DFT results

When TmPS in Pnma is calculated with DFT (r2SCAN), the first moment of the normalized thulium partial phonon density of states is 110 1/cm, the first moment of the normalized phosphorus partial phonon density of states is 270 1/cm and the first moment of the normalized sulfur partial phonon density of states is 264 1/cm.
When the cobalt indium fluoride CoInF6 in P-1 is calculated with r²SCAN+U, the first moment of the normalized cobalt partial phonon density of states is 283 1/cm, the first moment of the normalized indium partial phonon density of states is 176 1/cm and the first moment of the normalized fluorine partial phonon density of states is 291 1/cm.
We ran DFT (r2SCAN) on intermetallic Zr3Fe in C2/m and found that its first moment of the normalized zirconium partial phonon density of states is 132 1/cm and its first moment of the normalized iron partial phonon density of states is 160 1/cm.
We ran r²SCAN+rVV10 on the barium bismuth oxide Ba5Bi2O2 in P4/mmm and found that its first moment of the normalized barium partial phonon density of states is 79 1/cm, its first moment of the normalized bismuth partial phonon density of states is 62 1/cm and its first moment of the normalized oxygen partial phonon density of states is 242 1/cm.
We ran DFT (r2SCAN) on WHoO4Cl in C2/m and found that its first moment of the normalized holmium partial phonon density of states is 128 1/cm, its first moment of the normalized tungsten partial phonon density of states is 207 1/cm, its first moment of the normalized oxygen partial phonon density of states is 454 1/cm and its first moment of the normalized chlorine partial phonon density of states is 167 1/cm.
We ran DFT (r2SCAN) on the tantalum oxide Ta2O5 in Pmmn and found that its first moment of the normalized tantalum partial phonon density of states is 189 1/cm and its first moment of the normalized oxygen partial phonon density of states is 439 1/cm.
When the silver platinum rhodium oxide AgPtRhO4 in Imma is calculated with DFT (r2SCAN), the first moment of the normalized silver partial phonon density of states is 94 1/cm, the first moment of the normalized platinum partial phonon density of states is 197 1/cm, the first moment of the normalized rhodium partial phonon density of states is 258 1/cm and the first moment of the normalized oxygen partial phonon density of states is 501 1/cm.
When intermetallic YbCu4Al8 in I4/mmm is calculated with DFT (r2SCAN), the first moment of the normalized ytterbium partial phonon density of states is 101 1/cm, the first moment of the normalized copper partial phonon density of states is 154 1/cm and the first moment of the normalized aluminum partial phonon density of states is 264 1/cm.
We ran r²SCAN+rVV10 on the cesium niobium selenide Cs3NbSe4 in Pnma and found that its first moment of the normalized cesium partial phonon density of states is 56 1/cm, its first moment of the normalized niobium partial phonon density of states is 225 1/cm and its first moment of the normalized selenium partial phonon density of states is 119 1/cm.
We ran DFT (r2SCAN) on Mg2GaTaN4 in Pmn21 and found that its first moment of the normalized magnesium partial phonon density of states is 329 1/cm, its first moment of the normalized gallium partial phonon density of states is 223 1/cm, its first moment of the normalized tantalum partial phonon density of states is 187 1/cm and its first moment of the normalized nitrogen partial phonon density of states is 557 1/cm.
We ran r²SCAN+rVV10 on Bi2AsS2 in C2/m and found that its first moment of the normalized bismuth partial phonon density of states is 76 1/cm, its first moment of the normalized arsenic partial phonon density of states is 163 1/cm and its first moment of the normalized sulfur partial phonon density of states is 207 1/cm.
When the zinc tungsten fluoride ZnWF6 in R-3 is calculated with r²SCAN+U, the first moment of the normalized zinc partial phonon density of states is 186 1/cm, the first moment of the normalized tungsten partial phonon density of states is 176 1/cm and the first moment of the normalized fluorine partial phonon density of states is 285 1/cm.
We ran DFT (r2SCAN) on Sr6(BP4O16)(PO4) in I-4c2 and found that its first moment of the normalized strontium partial phonon density of states is 131 1/cm, its first moment of the normalized boron partial phonon density of states is 878 1/cm, its first moment of the normalized phosphorus partial phonon density of states is 642 1/cm and its first moment of the normalized oxygen partial phonon density of states is 502 1/cm.
When AlYCO in P63mc is calculated with DFT (r2SCAN), the first moment of the normalized yttrium partial phonon density of states is 187 1/cm, the first moment of the normalized aluminum partial phonon density of states is 364 1/cm, the first moment of the normalized carbon partial phonon density of states is 524 1/cm and the first moment of the normalized oxygen partial phonon density of states is 440 1/cm.
We ran DFT (r2SCAN) on YOF in P21/c and found that its first moment of the normalized yttrium partial phonon density of states is 206 1/cm, its first moment of the normalized oxygen partial phonon density of states is 434 1/cm and its first moment of the normalized fluorine partial phonon density of states is 257 1/cm.
We ran DFT (r2SCAN) on Si3C in P-4m2 and found that its first moment of the normalized silicon partial phonon density of states is 371 1/cm and its first moment of the normalized carbon partial phonon density of states is 557 1/cm.
When the calcium aluminum fluoride Ca2AlF8 in C2/m is calculated with DFT (r2SCAN), the first moment of the normalized calcium partial phonon density of states is 218 1/cm, the first moment of the normalized aluminum partial phonon density of states is 431 1/cm and the first moment of the normalized fluorine partial phonon density of states is 288 1/cm.
We ran DFT (r2SCAN) on HgCu2SiS4 in I-42m and found that its first moment of the normalized copper partial phonon density of states is 111 1/cm, its first moment of the normalized mercury partial phonon density of states is 58 1/cm, its first moment of the normalized silicon partial phonon density of states is 374 1/cm and its first moment of the normalized sulfur partial phonon density of states is 273 1/cm.
We ran r²SCAN+U on Fe5O8 in C2/m and found that its first moment of the normalized iron partial phonon density of states is 254 1/cm and its first moment of the normalized oxygen partial phonon density of states is 433 1/cm.
We ran r²SCAN+U on the magnesium tantalum vanadium oxide MgTaV2O6 in P1 and found that its first moment of the normalized magnesium partial phonon density of states is 318 1/cm, its first moment of the normalized tantalum partial phonon density of states is 164 1/cm, its first moment of the normalized vanadium partial phonon density of states is 278 1/cm and its first moment of the normalized oxygen partial phonon density of states is 452 1/cm.
We ran r²SCAN+U on the cesium uranium bromide Cs2UBr6 in Fm-3m and found that its first moment of the normalized cesium partial phonon density of states is 39 1/cm, its first moment of the normalized uranium partial phonon density of states is 102 1/cm and its first moment of the normalized bromine partial phonon density of states is 86 1/cm.
We ran r²SCAN+rVV10 on K2MnTe2 in Ibam and found that its first moment of the normalized potassium partial phonon density of states is 104 1/cm, its first moment of the normalized manganese partial phonon density of states is 157 1/cm and its first moment of the normalized tellurium partial phonon density of states is 85 1/cm.
When the magnesium manganese sulfide Mg6MnS8 in Fm-3m is calculated with DFT (r2SCAN), the first moment of the normalized magnesium partial phonon density of states is 228 1/cm, the first moment of the normalized manganese partial phonon density of states is 226 1/cm and the first moment of the normalized sulfur partial phonon density of states is 239 1/cm.
When SnCdAg2Te3S in Cm is calculated with r²SCAN+rVV10, the phonon band center is 116 1/cm, the TD derived from the average phonon frequency is 223 K, the width of the largest phonon bandgap is 49 1/cm, the ZPVE is 21.6 meV/atom and the constant-volume specific heat capacity at 298 K is 0.223 J/(g K).
We ran r²SCAN+U on Al2CoO4 spinel and found that its first moment of the normalized cobalt partial phonon density of states is 230 1/cm, its first moment of the normalized aluminum partial phonon density of states is 426 1/cm and its first moment of the normalized oxygen partial phonon density of states is 519 1/cm.
We ran r²SCAN+rVV10 on anti-Ruddlesden-Popper Ca4Sb2O in I4/mmm and found that its first moment of the normalized calcium partial phonon density of states is 177 1/cm, its first moment of the normalized antimony partial phonon density of states is 104 1/cm and its first moment of the normalized oxygen partial phonon density of states is 307 1/cm.
When TiGeTe6 in C2/m is calculated with r²SCAN+rVV10, the first moment of the normalized titanium partial phonon density of states is 231 1/cm, the first moment of the normalized germanium partial phonon density of states is 151 1/cm and the first moment of the normalized tellurium partial phonon density of states is 98 1/cm.
We ran DFT (r2SCAN) on SrPtSbO6 in P312 and found that its first moment of the normalized strontium partial phonon density of states is 121 1/cm, its first moment of the normalized platinum partial phonon density of states is 192 1/cm, its first moment of the normalized antimony partial phonon density of states is 203 1/cm and its first moment of the normalized oxygen partial phonon density of states is 435 1/cm.
We ran DFT (r2SCAN) on aragonite-type PbCO3 and found that its first moment of the normalized lead partial phonon density of states is 68 1/cm, its first moment of the normalized carbon partial phonon density of states is 980 1/cm and its first moment of the normalized oxygen partial phonon density of states is 461 1/cm.
We ran r²SCAN+U on the barium niobium vanadium oxide Ba2NbVO6 in I4/mmm and found that its first moment of the normalized barium partial phonon density of states is 112 1/cm, its first moment of the normalized niobium partial phonon density of states is 253 1/cm, its first moment of the normalized vanadium partial phonon density of states is 280 1/cm and its first moment of the normalized oxygen partial phonon density of states is 396 1/cm.
When Zn2MgTeO6 in C2/c is calculated with DFT (r2SCAN), the first moment of the normalized magnesium partial phonon density of states is 313 1/cm, the first moment of the normalized zinc partial phonon density of states is 190 1/cm, the first moment of the normalized tellurium partial phonon density of states is 255 1/cm and the first moment of the normalized oxygen partial phonon density of states is 464 1/cm.
When TbVO4 in I41/amd is calculated with DFT (r2SCAN), the first moment of the normalized terbium partial phonon density of states is 137 1/cm, the first moment of the normalized vanadium partial phonon density of states is 434 1/cm and the first moment of the normalized oxygen partial phonon density of states is 435 1/cm.